Simulation summary

Q: What does PBE give for ordered BeZn0.5Cd0.5O2 in Pm, #6 (remark: doubtful)?
A: The hole mass (harmonic mean over directions) is 1.004 m_e.

Q: What does PW91 give for a 2D sheet of CdSe?
A: The electron affinity is 4.6 eV.